Computed values

ZnMg2As2 (space group P3m1) / LDA / volume: 19.4 Å³ per atom